When antimony cluster (n = 5) on a bare GaAs(110) substrate (most stable three-dimensional or standing geometry) is calculated with r²SCAN+rVV10, the shortest Sb-Sb distance within the cluster is 2.83 Å, the shortest distance to a surface As atom is 2.59 Å, the net Bader charge on the cluster is 0.13 e, the net Hirshfeld spin moment on the cluster is 0.4 μB and the adhesion energy against the free cluster frozen in this shape (positive if bound) is 5.31 eV.